[band alignment in G0W0 (on r²SCAN's bands)] KGaGeTe4 (I-4), (100) surface, against: TiO2: G0W0 valence band offset (hole barrier) from rutile TiO2 = -1.57 eV, lowest carrier injection barrier from rutile-phase TiO2 in one-shot GW = -1.57 eV